Within LDA (VASP, on a learned potential's structure, mesh ang: 32), a Σ19(331) grain boundary in Cu with S for its tight atom is found to have a segregation energy per point defect of -0.51 eV.